Calculated properties

a-In–Ga–Zn–O with cation ratio In:Ga:Zn = 2:1:1, O atom (bonded to 3 In and 1 Ga at 1.92 to 2.42 Å), defect-free, quenched sample 2 by LAK on r2SCAN geometries (remark: such values missed their lab check; a learned potential made the glass) => quadrupole coupling C_Q of ¹⁷O 1.25 MHz
polar o-Hf₀.₅Zr₀.₅O₂ with 6.25% of the cations replaced by Ca and 3.12% of the O sites left vacant as compensation, (001) film at -2% biaxial strain, one quasi-random Hf15Zr15Ca2O62 cell, single domain, axis 1 the long one and 3 along the polarization as counted from fluorite by DFT-LDA (remark: not checked against measurements) => piezoelectric constant d33,f of a clamped film (along its normal) -1.69 pm/V
reactant complex of the gas-phase abstraction WH2Cp2 + Cl → WHCp2 + HCl, doublet by PW6B95-D3(BJ)//ωB97X-D3(BJ) (remark: not checked against measurements; strong spin-orbit coupling is left out) => enthalpy at 298 K relative to the separated reactants -162.9 kJ/mol
the gas-phase dissociation VCl3(NMe2) → VCl2(NMe2) + Cl by ωB97M-V//ωB97X-D3(BJ) (remark: not checked against measurements) => bond dissociation energy at 0 K 3.28 eV
Ti(CH3CH(CH3)O)3(CH3C(CH3)O) adsorbed on Si-terminated C54-TiSi2(111) by rev-vdW-DF2 => shortest bond from adsorbate Ti to surface Si 2.81 Å, shortest bond from adsorbate Ti to surface Ti 2.98 Å, shortest bond from adsorbate O to surface Si 1.74 Å, shortest bond from adsorbate C to surface Si 2.04 Å, longest C-C bond length within the adsorbate 1.53 Å, longest Ti-O bond length within the adsorbate 2.15 Å
hydroxylated monoclinic HfO2(-111), with 2.3 terminal OH and 2.3 bridging OH per nm², reaction O-H* + HfI4 → O-HfI3* + HI (first ligand exchange), 1.31 nm² cell by transition-state theory on HSE06-D3(BJ)//r2SCAN+rVV10 (remark: r2SCAN+rVV10 missed its lab check on barriers; a higher saddle may lie on the way; a lower path may exist; other bonds change too; the products lie above the transition state) => log10 of the rate constant of crossing the barrier in s⁻¹ (from the adsorbed state, 100 °C) -2.9, log10 of the rate constant of crossing the barrier in s⁻¹ (from the adsorbed state, 200 °C) 0.5, log10 of the rate constant of crossing the barrier in s⁻¹ (from the adsorbed state, 300 °C) 2.7, log10 of the rate constant of crossing the barrier in s⁻¹ (from the adsorbed state, 400 °C) 4.2
a single Cu adatom on Cu(110) under 1.5% of biaxial tension by RPBE (remark: not checked against measurements) => hopping diffusion barrier in the easiest direction 0.254 eV, hopping diffusion barrier in the second easiest direction 1.032 eV, barrier for exchange with a surface atom 0.339 eV
V_O with added N near the a-HfO₂/a-InGa₃Zn₂O₈ interface, 0.2 Å into the amorphous HfO2 from interface 1 by hybrid DFT (HSE06) (remark: one site in one model; includes a wider rearrangement of the stack; a lower structure may be missing; not checked against measurements) => binding energy (positive if bound) relative to a free N atom (charge +2 before and after) 2.78 eV, binding energy (positive if bound) relative to a free N atom (Fermi level at the CBM of amorphous InGa3Zn2O8) 2.84 eV
monoclinic ZrO₂ (space group P2₁/c), substitutional H on the O site (H_O), threefold O site, charge +1, no free-carrier scattering, 1e20 defects/cm³ by PBEsol (partly with r2SCAN force constants) + T-matrix and Boltzmann transport (remark: the same calculation in r2SCAN missed its lab check on dopants that give free carriers; the defect's scattering is probably a little low; the host's anharmonic force constants fit less well than usual) => mean phonon-defect scattering rate from the force-constant change alone (1.5 THz) 0.56 ns⁻¹, mean phonon-defect scattering rate from the force-constant change alone (2 THz) 1.9 ns⁻¹, mean phonon-defect scattering rate from the force-constant change alone (3 THz) 14 ns⁻¹, mean phonon-defect scattering rate from the force-constant change alone (4 THz) 40 ns⁻¹, mean phonon-defect scattering rate from the force-constant change alone (6 THz) 64 ns⁻¹, mean phonon-defect scattering rate from the force-constant change alone (8 THz) 80 ns⁻¹
Te1 Zn1 (space group F4̄3m), substitutional W on the Zn site (W_Zn) by r2SCAN+rVV10 with HSE06 band edges (remark: such peaks were too low in GaN) => emission peak if radiative (electron capture at charge +2) 1.46 eV
underdense amorphous InGaZnO₄ of density 5.24 g/cm³, O atom (bonded to 1 In and 3 Zn; 3.43 Å from the defect) at an O vacancy (charge 0; the missing O was bonded to 2 In and 2 Zn; nearest metals In at 1.5 Å, Zn at 2.3 Å, In at 2.3 Å, Zn at 3.3 Å and Ga at 3.4 Å) by LAK on r2SCAN geometries (remark: such values missed their lab check; a learned potential made the glass) => quadrupole coupling C_Q of ¹⁷O 3.36 MHz
gas-phase reaction SiI3OH → SiI2O + HI by ωB97M-V//PBE0-D3(BJ) (remark: this method missed its lab check on main-group barriers; the saddle lies below the separated products) => activation enthalpy at 298 K (one step) 229.3 kJ/mol
Cl-for-O substitution in amorphous In-Zn oxide with 1 In to every 2 Zn, at an O site originally bonded to Zn at 1.88 Å, In at 2.03 Å, In at 2.05 Å, Fermi level at the conduction band minimum, against ½Cl2 and ½O2 by hybrid DFT (HSE06) (remark: a learned potential made the glass; not checked against measurements; one site in one model; includes a lasting rearrangement of the glass) => formation energy (charge +1) 1.52 eV
gas-phase ion-pair formation e⁻ + ScCl2(NHMe) → ScCl2⁻ + NHMe⁺ (rearranged) + e⁻ by CCSD(T)//ωB97X-D3(BJ) (remark: not checked against measurements; spin-contaminated) => thermochemical threshold energy at 0 K 8.69 eV
CH₂NC(ads) → CHNC(ads) + H(ads) on the Mo(111) surface by r2SCAN+rVV10//rev-vdW-DF2 (remark: not checked against measurements) => reaction energy (each species adsorbed separately) -0.38 eV
a-In–Ga–Zn–O with cation ratio In:Ga:Zn = 1:3:2, Zn atom (bonded to 4 O and 1 H; to 5 O without the defect; 1.85 Å from the defect) at an O vacancy holding one H (charge -1; as H on metal; the missing O was bonded to 1 Ga and 3 Zn; nearest metals Ga at 1.6 Å, Zn at 1.6 Å, Ga at 2.0 Å, Ga at 3.2 Å and Ga at 3.3 Å) by LAK on r2SCAN geometries (remark: such values missed their lab check; a learned potential made the glass; it may ionize in a larger cell; metals trap two of the electrons, and in HSE06 such forms are almost never as stable as charge +1) => quadrupole coupling C_Q of ⁶⁷Zn -27.4 MHz
Ca1 P2 Rh2 (space group I4/mmm), r2SCAN structure by r2SCAN + spin-orbit coupling + Boltzmann transport with a constant mean free path (remark: not checked against measurements) => transverse orbital magnetoresistance Δρ/ρ (averaged over three axes, with field times mean free path at 100 T nm) 1.5 %, transverse orbital magnetoresistance Δρ/ρ (averaged over three axes, with field times mean free path at 1000 T nm) 57 %, longitudinal orbital magnetoresistance Δρ/ρ (averaged over three axes, with field times mean free path at 100 T nm) 0.63 %, longitudinal orbital magnetoresistance Δρ/ρ (averaged over three axes, with field times mean free path at 1000 T nm) 13 %
gas-phase reaction Li(OiPr) → Li(OH) + propene by ωB97M(2)//PBE0-D3(BJ) (remark: not checked against measurements) => reaction enthalpy at 298 K 64.5 kJ/mol
gaseous HfO⁺, doublet, cation of: hafnium monoxide by ωB97X-D3(BJ) => Hirshfeld charge on the Hf atom 1.35 e, Hirshfeld charge on the O atom -0.35 e, Hirshfeld spin population on the Hf atom 0.99, Hirshfeld spin population on the O atom 0.01
a-In–Ga–Zn–O with cation ratio In:Ga:Zn = 2:1:3, O vacancy (charge +1; the missing O was bonded to 1 In and 2 Zn; nearest metals Zn at 1.6 Å, In at 2.0 Å, Zn at 2.5 Å, Zn at 3.3 Å and Zn at 3.4 Å) by DFT (r2SCAN) (remark: not checked against measurements; a learned potential made the glass; the structure isn't a minimum in HSE06; it may ionize in a larger cell; this form is never the stable one in HSE06) => standard deviation of the whole ESR pattern from In, Ga and H hyperfine splittings 231.0 mT, standard deviation of the whole ESR pattern from In, Ga and H hyperfine splittings (without the nucleus that adds most) 17.5 mT, participation ratio of the spin (as a share of a cell of about 160 atoms) 0.053
gaseous SnCl(OH)3, name: chlorotrihydroxotin by ωB97X-D3(BJ) => Hirshfeld charge on the Sn atom 0.76 e, Hirshfeld charge on the Cl atom -0.18 e, Hirshfeld charge on each hydroxo ligand -0.19 e
diffusion of the Co self-interstitial along the coincidence interface of Si-terminated CoSi2(111) with Ta-terminated WC-type TaN(0001), matched at 7:12 surface cells, rotated by 10.9°, TaN strained by -2.2% and -2.2% by RPBE (remark: the same calculation in r2SCAN missed its lab check; an idealized interface; may depend on the cell's width) => segregation energy from the same defect in bulk CoSi2 (negative if bound) -0.06 eV
Al1 Mo3 (space group Pm3̄n), suspended (100)-oriented film, 0.93 nm in thickness,, 7 atomic layers, both faces Al/Mo-terminated, 300 K, current along the less conductive in-plane <100> axis by PBEsol + non-self-consistent spin-orbit coupling on rescaled r2SCAN geometries (remark: not checked against measurements) => ballistic conductance per width 7.35 G₀/nm, ballistic conductance per cross-sectional area 0.617 ×10¹⁵ S/m², ratio to the bulk's ballistic conductance per area 1.11, ratio to the bulk's conductivity (at the same constant relaxation time) 0.836
gas-phase reaction SnH3(SiH3) → SnH2 + SiH4 by transition-state theory on ωB97M-V//PBE0-D3(BJ) (remark: not checked against measurements) => log10 of the high-pressure rate constant in s⁻¹ (200 °C) -2.7, log10 of the high-pressure rate constant in s⁻¹ (300 °C) 0.1, log10 of the high-pressure rate constant in s⁻¹ (400 °C) 2.0